Formula, System, Functional, Remark, Elastic stiffness constant C44 [GPa], Elastic stiffness constant C55 [GPa], Elastic stiffness constant C66 [GPa]
polar orthorhombic Hf0.5Zr0.5O2 (space group 29) with cation-site Gd at 6.25% and compensating O vacancies on 1.56% of the O sublattice, "ε_biax = -3%, (001) film, one Hf15Zr15Gd2O63 SQS, monodomain, axes: 1 long, 3 along P (P = 0 in fluorite)", DFT-r2SCAN, not checked against measurements, 89, 91, 138
polar orthorhombic HfO2 (space group 29) with cation-site Ni at 6.25% and compensating O vacancies on 3.12% of the O sublattice, "mechanically free, single Hf30Ni2O62 SQS, monodomain, long axis as 1, polarization as 3, sign of P taken from the fluorite reference", DFT-r2SCAN, not checked against measurements, 82, 79, 109